Hf5N4 (#164) by r2SCAN => ⟨ε2^inter⟩ (λ = 800–2500 nm) 40.6, mean absorption cross section per unit volume of a small sphere in water at wavelengths from 700 to 1350 nm 4.5 μm² per μm³, mean absorption cross section per unit volume of a small sphere in water at wavelengths from 400 to 700 nm 33.6 μm² per μm³
MgPtGe (F-43m) by r2SCAN => ⟨ε2^inter⟩ (λ = 800–2500 nm) 21.6, mean absorption cross section per unit volume of a small sphere in water at wavelengths from 700 to 1350 nm 2.4 μm² per μm³, mean absorption cross section per unit volume of a small sphere in water at wavelengths from 400 to 700 nm 41.5 μm² per μm³